First-principles data

diamond (C), interstitial W, electrically neutral
functional: r2SCAN + T-matrix and Boltzmann transport
remark: this method missed its lab check
threshold defect concentration (lowering the lattice thermal conductivity at 300 K by 10%): 7.6e+17 cm⁻³
threshold defect concentration (lowering the lattice thermal conductivity at 300 K by 50%): 1.1e+19 cm⁻³

GaAs, interstitial N, -1 charge state, excluding phonon scattering by free carriers
functional: PBEsol (partly with r2SCAN force constants) + T-matrix and Boltzmann transport
remark: the same calculation in r2SCAN missed its lab check on dopants that give free carriers; the defect's scattering is probably a little low; from a small supercell, whose images affect the defect strongly; rough, as it relaxed to another structure than r2SCAN's; that move may be an artifact of one k-point; rough, as its distortion may be an artifact of one k-point
threshold defect concentration (lowering the lattice thermal conductivity at 300 K by 10%): 4.5e+18 cm⁻³
threshold defect concentration (lowering the lattice thermal conductivity at 300 K by 50%): 9e+19 cm⁻³

rutile SnO2 (P4_2/mnm, #136), Si substitutional on Sn, neutral defect, directionally averaged
functional: HSE06 (partly with r2SCAN force constants) + T-matrix and Boltzmann transport
remark: the same calculation in r2SCAN missed its lab check
threshold defect concentration (lowering the lattice thermal conductivity at 300 K by 10%): 4.6e+19 cm⁻³
threshold defect concentration (lowering the lattice thermal conductivity at 300 K by 50%): 6.7e+20 cm⁻³

rutile GeO2, Ga substitutional on Ge, defects of charge -1, no scattering by free electrons or holes, mean over crystal directions
functional: PBEsol (partly with r2SCAN force constants) + T-matrix and Boltzmann transport
remark: the same calculation in r2SCAN missed its lab check on dopants that give free carriers; the defect's scattering is probably a little low
threshold defect concentration (lowering the lattice thermal conductivity at 300 K by 10%): 3.1e+20 cm⁻³

3C-SiC, Zn substitutional on Si, neutral defect with 2 unpaired electrons
functional: HSE06 (partly with r2SCAN force constants) + T-matrix and Boltzmann transport
remark: the same calculation in r2SCAN missed its lab check; leaves out scattering by the defect's spin or reorientation; may not be converged in the phonon mesh; rough, as its spin state depends on the k-points
threshold defect concentration (lowering the lattice thermal conductivity at 300 K by 10%): 1.6e+18 cm⁻³
threshold defect concentration (lowering the lattice thermal conductivity at 300 K by 50%): 4e+19 cm⁻³

AlN, P substitutional on N, charge state +1, 1 unpaired electron, free-carrier scattering neglected, directionally averaged
functional: HSE06 (partly with r2SCAN force constants) + T-matrix and Boltzmann transport
remark: the same calculation in r2SCAN missed its lab check on dopants that give free carriers; the defect's scattering is probably a little low; leaves out scattering by the defect's spin or reorientation
threshold defect concentration (lowering the lattice thermal conductivity at 300 K by 10%): 2.7e+18 cm⁻³
threshold defect concentration (lowering the lattice thermal conductivity at 300 K by 50%): 4.5e+19 cm⁻³

zinc-blende Ge0.5Si0.5 (F-43m, #216), Ga substitutional on Si, ordered structure, -1 charge state, electron-phonon scattering neglected
functional: PBEsol (partly with r2SCAN force constants) + T-matrix and Boltzmann transport
remark: the same calculation in r2SCAN missed its lab check on dopants that give free carriers; the real, disordered material conducts heat much less well
threshold defect concentration (lowering the lattice thermal conductivity at 300 K by 10%): 9.2e+18 cm⁻³
threshold defect concentration (lowering the lattice thermal conductivity at 300 K by 50%): 1.8e+20 cm⁻³

cubic BN (F-43m, #216), Si substitutional on N, -1 charge state, excluding phonon scattering by free carriers
functional: PBEsol (partly with r2SCAN force constants) + T-matrix and Boltzmann transport
remark: the same calculation in r2SCAN missed its lab check on dopants that give free carriers; the defect's scattering is probably a little low
threshold defect concentration (lowering the lattice thermal conductivity at 300 K by 10%): 7.4e+18 cm⁻³
threshold defect concentration (lowering the lattice thermal conductivity at 300 K by 50%): 1.5e+20 cm⁻³

B3 AlP, Mg substitutional on Al, -1 charge state, excluding phonon scattering by free carriers
functional: HSE06 (partly with r2SCAN force constants) + T-matrix and Boltzmann transport
remark: the same calculation in r2SCAN missed its lab check on dopants that give free carriers; the defect's scattering is probably a little low
threshold defect concentration (lowering the lattice thermal conductivity at 300 K by 10%): 2.1e+19 cm⁻³
threshold defect concentration (lowering the lattice thermal conductivity at 300 K by 50%): 3.5e+20 cm⁻³

corundum (Al2O3), Sb substitutional on Al, neutral defect, directionally averaged
functional: r2SCAN + T-matrix and Boltzmann transport
remark: this method missed its lab check; may not be converged in the phonon mesh
threshold defect concentration (lowering the lattice thermal conductivity at 300 K by 10%): 1.5e+19 cm⁻³
threshold defect concentration (lowering the lattice thermal conductivity at 300 K by 50%): 2.8e+20 cm⁻³

alpha-Ga2O3, Ti substitutional on Ga, defects of charge +1, no scattering by free electrons or holes, mean over crystal directions
functional: HSE06 (partly with r2SCAN force constants) + T-matrix and Boltzmann transport
remark: the same calculation in r2SCAN missed its lab check on dopants that give free carriers; the defect's scattering is probably a little low
threshold defect concentration (lowering the lattice thermal conductivity at 300 K by 10%): 3.8e+20 cm⁻³

InP, As substitutional on In, +2 charge state, excluding phonon scattering by free carriers
functional: PBEsol (partly with r2SCAN force constants) + T-matrix and Boltzmann transport
remark: the same calculation in r2SCAN missed its lab check on dopants that give free carriers; the defect's scattering is probably a little low
threshold defect concentration (lowering the lattice thermal conductivity at 300 K by 10%): 7.2e+18 cm⁻³
threshold defect concentration (lowering the lattice thermal conductivity at 300 K by 50%): 1.3e+20 cm⁻³

bixbyite In2O3 (Ia-3), Si on In's site, S6-symmetric In site, charge +1, no free-carrier scattering
functional: PBEsol (partly with r2SCAN force constants) + T-matrix and Boltzmann transport
remark: the same calculation in r2SCAN missed its lab check on dopants that give free carriers; the defect's scattering is probably a little low
threshold defect concentration (lowering the lattice thermal conductivity at 300 K by 10%): 1.3e+20 cm⁻³

AlSb, interstitial O, -2 charge state, excluding phonon scattering by free carriers
functional: r2SCAN + T-matrix and Boltzmann transport
remark: this method missed its lab check on dopants that give free carriers; the defect's scattering is probably a little low
threshold defect concentration (lowering the lattice thermal conductivity at 300 K by 10%): 1.9e+18 cm⁻³
threshold defect concentration (lowering the lattice thermal conductivity at 300 K by 50%): 2.7e+19 cm⁻³

GaN, Ti substitutional on Ga, defects of charge +1, no scattering by free electrons or holes, mean over crystal directions
functional: r2SCAN + T-matrix and Boltzmann transport
remark: this method missed its lab check on dopants that give free carriers; the defect's scattering is probably a little low
threshold defect concentration (lowering the lattice thermal conductivity at 300 K by 10%): 2.6e+19 cm⁻³
threshold defect concentration (lowering the lattice thermal conductivity at 300 K by 50%): 4.5e+20 cm⁻³

GaSb, In substitutional on Ga, electrically neutral
functional: PBEsol (partly with r2SCAN force constants) + T-matrix and Boltzmann transport
remark: the same calculation in r2SCAN missed its lab check; the host's gap nearly or wholly closes in this functional
threshold defect concentration (lowering the lattice thermal conductivity at 300 K by 10%): 1.8e+19 cm⁻³
threshold defect concentration (lowering the lattice thermal conductivity at 300 K by 50%): 4.4e+20 cm⁻³